Calculated properties

At the GGA-PBEsol level, a sheet of ZrVSe3Te shows a magnetic moment per atom of 0.20 μB/atom.
At the GGA-PBE level, RuCo₃Si₄ (#146) (biaxial ε_∥ = +1%, (0001) plane) shows a cell parameter a of 6.446 angstrom, a cell length c of 7.809 angstrom, a density of 6.917 g/cm^3, an average distance from each atom to its closest neighbor of 2.326 angstrom, a shortest Co–neighbor distance in the first coordination shell of 2.303 angstrom and a longest Co–X distance (X = first-shell neighbor) of 2.828 angstrom.
According to rev-vdW-DF2, ordered Sn₀.₅Ge₀.₅S₀.₂₅Se₀.₇₅ (#6) has a V/N of 24.8 Å3/atom.
At the MACE-MPA-0+D3(BJ) (machine-learned potential) level, ordered In₀.₅Ga₀.₅P₀.₅Sb₀.₅ (#156) (biaxial ε_∥ = -1.2%, (0001) plane) shows an energy relative to the unstrained structure of 3.001 meV per atom and an average in-plane stress (tensile positive) of -1.502 GPa.
At the MACE-MPA-0 (machine-learned potential) level, ScMn4Al8 (I4/mmm) (+1.5% uniaxial strain along [100], other dimensions held) shows an energy relative to the unstrained structure of 2.395 meV per atom and a uniaxial stress σ (positive in tension) of 3.422 GPa.
According to GGA-PBE, AgNiAl (#160) has a V/N of 14.6 Å3/atom.
At the r²SCAN level, CdAlS2F (P4/mmm) shows a theoretical VBM–CBM gap of 0.00 eV.
At the DFT-LDA level, L10 MnGa shows a V/N of 12.4 Å3/atom.